DFT results

Crystal, Symmetry, Theory, Theoretical band gap Eg [eV]
Li3MnTi2S6, C2/m, HSE06 hybrid DFT, 1.11
BiMoO4F, P21/c, HSE06 hybrid DFT, 4.12
AcSb5O12, R-3m, HSE06 hybrid DFT, 4.67
CsCdCmSe3, Cmcm, HSE06 hybrid DFT, 3.01
C17H19ClN2O, P-1, HSE06 hybrid DFT, 2.53
Mg6NiCoO8, P4/mmm, HSE06 hybrid DFT, 4.49
NaLi2PuCl8, P-1, HSE06 hybrid DFT, 1.23
MgW2O6, Pmn21, HSE06 hybrid DFT, 0.42
RbCdScS3, P21/m, HSE06 hybrid DFT, 3.20
Rb4Ni3F10, I4/mmm, HSE06 hybrid DFT, 6.11
Ca3CrN4, Pmn21, HSE06 hybrid DFT, 2.82
Sc7Zr3, C2/m, r2SCAN meta-GGA, 0.00
CsRbMoO4, P21/m, HSE06 hybrid DFT, 6.12
C10H16MnO9S, P21, HSE06 hybrid DFT, 4.41
Cu3InTe4, P-4m2, HSE06 hybrid DFT, 0.00
Mn3Ni, Fm-3m, r2SCAN meta-GGA, 0.00